Crystal	Case	Functional	Remark	net growth per cycle of ruthenium at a deposition temperature of 400 °C [atoms/nm²]
thermal atomic layer deposition of ruthenium on Ru(0001) from (2,4-dimethylpentadienyl)(ethylcyclopentadienyl)ruthenium and then HCOOH	doses: 10 Pa for 2 s then 100 Pa for 10 s, with 5 s purges, dmpd: 2,4-dimethylpentadienyl	a mean-field microkinetic model on r²SCAN+rVV10//rev-vdW-DF2 (worse than guessing on published processes)	this model missed its lab check; the model has no sink for the precursor's carbon, so any that stays limits growth; self-limited growth, with solid C favoured	0.49